First-principles data

Formula  Space group  System  Functional  Remark  Result
wurtzite ZnO  -  (N(O) + N(O)) complex, charge +1, spin 1/2, about C1 symmetry, nucleus: Zn with 2 O at 1.98 to 2.00 Å, 1 N at 2.10 Å and 1 Zn at 2.57 Å, 2.81 Å from the atom with the most spin  r²SCAN on HSE06 geometries  this charge is never the stable one; the isotropic part lacks core polarization  isotropic ⁶⁷Zn hyperfine coupling a 19.3 MHz; axial ⁶⁷Zn hyperfine coupling b (A∥ = a + 2b) 4.97 MHz
the reaction Co(CO)3(NO)(g) + 6 SiH2Cl2(g) → CoSi2(s) + 4 SiHCl3(g) + 3 CO(g) + 4 H2(g) + NO(g)  -  -  RPBE//rev-vdW-DF2  this method missed its lab check, putting depositions too far uphill  electronic reaction energy 2.25 eV; reaction free energy with each gas at 1 bar (200 °C) -0.75 eV; reaction free energy with each gas at 1 bar (300 °C) -1.30 eV; reaction free energy with each gas at 1 bar (400 °C) -1.86 eV
SiI3CH2CHCH2 on Si-terminated NiSi2(111)  -  -  detailed balance with unit sticking on r²SCAN+rVV10//rev-vdW-DF2  the same calculation in rev-vdW-DF2 missed its lab check on binding energies  log10 of the desorption rate constant in s⁻¹ (200 °C) 5.2; log10 of the desorption rate constant in s⁻¹ (300 °C) 7.8; log10 of the desorption rate constant in s⁻¹ (400 °C) 9.5
NiAl  Pm-3m, no. 221  random distribution of aluminum vacancies, concentration 24% on the aluminum sublattice, 11.8 per 100 sites overall  DFT-PBEsol  many defects may have changed form on relaxing; not fully relaxed  root-mean-square displacement of the atoms from their lattice sites 0.24 Å; largest principal strain against the perfect crystal at equal volume (in any cell, uncertain by up to 2 points) 2.4 %